DFT results

| crystal | space group | case | functional | lowest optical phonon at the zone centre (negative if imaginary) [cm⁻¹] |
|---|---|---|---|---|
| wurtzite CdS | P63mc | +2% uniaxial strain along [0001], other dimensions held | AM05 | 48.57 |